Computed values

According to r2SCAN+rVV10//rev-vdW-DF2, the reaction AlH(Cp)* → Al(Cp)* + H* on Al-terminated RuAl(100) (remark: this method puts whole depositions too far uphill) has a reaction energy (each species adsorbed separately) of 0.91 eV.
At the ωB97M-V/SMD//B3LYP-D4 level, Si-N bond scission by aqueous H3PO4 in Si(NH2)3-N(SiH3)2 (a model cluster for Si3N4) (explicit solvation by 3 further H2O, 1 mol dm⁻³ etchant, by an associative mechanism) (remark: this method missed its lab check) shows an electronic energy of the reactant complex relative to the separated reactants of -72.1 kJ/mol, an electronic energy of the first transition state relative to the separated reactants (Si-O forms) of -64.5 kJ/mol, an electronic energy of the first intermediate relative to the separated reactants (adduct) of -95.8 kJ/mol, an electronic energy of the second transition state relative to the separated reactants (2 H transfers) of -74.4 kJ/mol, an electronic energy of the second intermediate relative to the separated reactants (adduct) of -155.4 kJ/mol and an electronic energy of the third transition state relative to the separated reactants (2 H transfers) of -105.0 kJ/mol.
At the r2SCAN level, an O atom (bonded to 4 In at 2.11 to 2.26 Å) in amorphous In2O3 (defect-free, quenched sample 1) (remark: such values missed their lab check; a learned potential made the glass) shows a quadrupole coupling C_Q of ¹⁷O of 1.70 MHz and a field-gradient asymmetry η of 0.64.
At the PW6B95-D3(BJ)//ωB97X-D3(BJ) level, the Mo(CO)5···HI precursor complex on the gas-phase oxidative-addition pathway to MoHI(CO)5 (spin singlet) (remark: not checked against measurements) shows an enthalpy at 298 K relative to the separated reactants of -71.2 kJ/mol.
According to r2SCAN, lanthanum-doped Hf0.5Zr0.5O2 in the polar Pca2_1 phase, La on 6.25% of cation sites with compensating V_O on 1.56% of O sites ((001)-oriented film at -3% epitaxial strain, biaxial, one Hf15Zr15La2O63 special quasirandom structure, uniform switching through the t-phase) (remark: the same calculation in r2SCAN+rVV10 missed its lab check; the tetragonal structure is distorted; real films switch at far lower fields) has an intrinsic coercive field from the path's steepest slope (forward) of 19.6 MV/cm and an intrinsic coercive field from the path's steepest slope (backward) of 12.7 MV/cm.
According to scalar-relativistic r2SCAN, a neutral C atom interacting with a neutral Mg atom in vacuum (most stable electronic state found, plus sign indicates excess positive charge on the Mg side) has a dipole moment (0.3 Å apart) of -2.85 D, a dipole moment (0.35 Å apart) of -2.79 D, a dipole moment (0.4 Å apart) of 0.60 D, a dipole moment (0.45 Å apart) of 0.95 D, a dipole moment (0.5 Å apart) of 1.11 D and a dipole moment (0.6 Å apart) of 1.13 D.
According to RPBE//rev-vdW-DF2, Al(C2H5)3Cl* → Al(C2H5)2Cl* + C2H5* on Al-terminated Al3Ti(110) (remark: an earlier saddle may be higher; only an estimate, as no saddle converged; further bonds break past the saddle) has an activation barrier from the adsorbed reactant of 0.39 eV.
According to PBEsol, anatase TiO2 with 4 Al for Ti and 4 Sb for Ti in 8 formula units (lowest arrangement found, stress-free, space group P2/c) (remark: not checked against measurements) has a lowest zone-center optical phonon (24-atom cell, no LO-TO splitting) of 82 cm-1 and a highest zone-center optical phonon (24-atom cell, no LO-TO splitting) of 832 cm-1.
According to PBEsol, perovskite BaTiO3 with 1 substitutional Ca_Ti and 1 V_O in 8 formula units (most stable configuration found, fully relaxed, P1 symmetry, pseudocubic a ≤ b ≤ c) (remark: the same calculation in PBEsol on the r2SCAN+rVV10 structure missed its lab check; a lower form of the perovskite cell exists; functionals give different space groups) has an optical permittivity along a of 5.52, an optical permittivity along b of 5.07 and an optical permittivity along c of 5.11.
At the r2SCAN level, Cu at the Σ5 symmetric tilt grain boundary with [001] tilt axis and (210) GB plane in bcc Mo (site of lowest segregation energy, one solute atom per 0.89 nm²) shows a shortest Cu-Mo distance from the solute of 2.49 Å, a Bader charge of the Cu solute of -0.62 e and a Voronoi volume of the Cu solute of 14.2 Å³.
At the r2SCAN level, Cu substituting for Ga at the As core of a 90° Shockley partial in gallium arsenide [F-43m] (Burgers vector 1/6⟨112⟩, line along ⟨110⟩, glide plane (111), core structure: glide set, with the double-period reconstruction, one defect per 16.0 Å of line) shows a distance from Cu to its nearest atom (in the bulk, charge -2) of 2.35 Å and a Löwdin charge of Cu (in the bulk, charge -2) of 0.74 e.
According to PBEsol, the step edge parallel to [010] between (100) terraces of titanium nitride [Fm-3m] (vicinal model: unreconstructed (601), single-height steps, terrace width = 12.6 Å) (remark: the same calculation in r2SCAN+rVV10 missed its lab check) has a step formation energy per period of 990 meV and a step formation energy per length of 235.2 meV/Å.
At the r2SCAN+rVV10 level, one tantalum atom on an unsupported hexagonal BN monolayer with a 21.8° tilt boundary of five- and seven-membered rings, with N-N bonds (relaxed adsorption configuration, approached from below) shows a Bader charge of Ta of 0.57 e, a Hirshfeld moment of Ta of 2.60 μB, a net spin moment of 3 μB, a shortest Ta-N distance of 2.27 Å and a shortest Ta-B distance of 2.30 Å.
According to r2SCAN-D4//PBE0-D3(BJ), the gas-phase reaction MoO2F2 + NH3 → MoO2F(NH2) + HF (remark: not checked against measurements) has a reaction enthalpy at 298 K of 47.7 kJ/mol.
According to RPBE at r2SCAN's lattice, the Al-C pair (Al_Si–C_Si) in β-silicon nitride (charge 0, C1 symmetry, local vibrational mode: the 3rd highest of 3, mostly of atoms other than the defect's C, in a phonon gap) (remark: its lab check passed, but had no case like this; may lie within the host's longitudinal optical band) has a harmonic wavenumber of 764 cm-1.
According to r2SCAN, GaN (wurtzite), Si content 12.5% of cation sites, compensating cation vacancies 4.17% of cation sites (stress-free, single Ga40Si6N48 special quasirandom structure, lowest-barrier path found without constraints for polarization reversal in 48 formula units) (remark: not checked against measurements) has a switching barrier of 96.8 meV per formula unit.